DFT results

Task: estimate the RPBE ΔSCF on r²SCAN+rVV10 geometries result for a surface W atom (bonded to H and 10 W, and to N and C of the adsorbate; 0.1 Å above the adsorbate-free surface's top heavy atom) beside reacted Mo(NMe2)4 (split into C8H22MoN4 (on W) and 2 × H (on W)) on adsorbate-free W(110) (coverage 0.88 per nm²) (remark: its lab check passed, but had no case like this; other products may be lower).
Answer: W 4f7/2 binding energy (referenced to the Fermi level, calibrated to one measured line) 31.66 eV and binding energy offset of the tungsten 4f7/2 photoemission peak from the substrate's own peak 0.27 eV

Task: estimate the HSE06-D3(BJ)//r²SCAN+rVV10 result for the etch step (*O)Si(OH)3 + H3PO4(g) → *OH + Si(OH)3(OPO(OH)2)(g) (H3PO4 breaking the last Si-O back bond; once the site has reacted with 2 H2O) on low-cristobalite SiO2(101) carrying 4.9 single silanol (≡Si–OH) sites per nm² (1.63 nm² cell) (remark: r2SCAN+rVV10 missed its lab check on barriers; a better way to the gas may need less).
Answer: effective activation energy Ea,eff (largest rise from any state to any subsequent state, desorption included) 1.97 eV